Computed values

| Crystal | Case | Theory | Remark | Intrinsic-atomic-orbital (IAO) charge of Zr (ground state) [e] |
|---|---|---|---|---|
| amorphous ZrO2 on amorphous Al2O3 | Zr atom (bonded to 5 O at 1.92 to 2.28 Å; 1.8 Å from the defect's centre; 4.5 Å into the amorphous ZrO2 from the interface) at an O vacancy (charge 0; 5.7 Å into the amorphous ZrO2 from the interface) in a stack | HSE06 | one small model of the interface; includes a wider rearrangement of the stack | 1.34 |